DFT results

| crystal | symmetry | method | result |
|---|---|---|---|
| monoclinic BiIn2SbTe4 | #10 | PBEsol | lowest Γ-point phonon frequency excluding acoustic modes (imaginary reported as negative) 33.92 cm^-1 |
| K2NaLiSSe | Pmm2 | r2SCAN+D3(BJ) | lowest Γ-point phonon frequency excluding acoustic modes (imaginary reported as negative) 84.23 cm^-1; direction-averaged optical dielectric constant 3.471; directionally averaged long-wavelength refractive index 1.863 |
| tetragonal SSe2TeZn4 | #121 | PBEsol | lowest Γ-point phonon frequency excluding acoustic modes (imaginary reported as negative) 66.39 cm^-1 |
| Ta2NbCN2 | Imm2 | PBEsol | lowest Γ-point phonon frequency excluding acoustic modes (imaginary reported as negative) 133.2 cm^-1; electron-phonon coupling constant λ 0.320; conduction-electron mean free path at 300 K 8.988 nm |